Calculated properties

Q: What does HSE06+D3(BJ) give for ordered GaSe0.375S0.625 [Cm] (remark: doubtful: it includes the strain energy of another functional's geometry)?
A: The mixing enthalpy with respect to P63/mmc GaSe and P63/mmc GaS is 6.282 meV per atom.